DFT results

1. Co1 F6 K3 in Fm-3m, cubic, gap: own, wavelength: 589, thickness: 500: r2SCAN with independent particles and r2SCAN's gap, at long wavelengths long-wave refractive index by independent particles 1.52, long-wave birefringence by independent particles 0.000
2. Ba2 Bi1 Cl1 in R-3m, rhombohedral, gap: own, wavelength: 2000, thickness: 500: r2SCAN+rVV10 with independent particles and r2SCAN+rVV10's gap, at long wavelengths long-wave refractive index by independent particles 2.78, long-wave birefringence by independent particles 0.030